Simulation summary

crystal	space group	system	theory	remark	result
In<sub>4</sub>AgNi	No. 125	1/1 superlattice	SevenNet-0 (machine-learned potential)	doubtful: it relaxed to a cell whose proportions differ from the given one's by over 8%	bulk elastic modulus 59 GPa
BaPt2CuAgAu	Cccm	1 + 1 superlattice	PBEsol	-	E<sub>f</sub> -0.31 eV per atom
SnAuPd<sub>2</sub>	No. 225	-	r2SCAN	-	E<sub>f</sub> -0.36 eV per atom
CuSc<sub>2</sub>Hf	No. 123	-	rSCAN	-	DOS within ~0.4 eV of E<sub>F</sub> 1.083 states/eV per atom
BiInTeSe	No. 156	3/3 superlattice	r2SCAN	-	atomic volume 31.1 Å3/atom
europium hydride chloride (EuHCl)	No. 129	-	r2SCAN	-	maximum local spin moment 6.577 Bohr magnetons
SrNa<sub>2</sub>Se<sub>2</sub>	No. 164	-	SOGGA	-	electron effective mass m* 0.21 mₑ
AuPO<sub>2</sub>	No. 6	-	r²SCAN+D3(BJ)	-	atomic volume 14.9 Å3/atom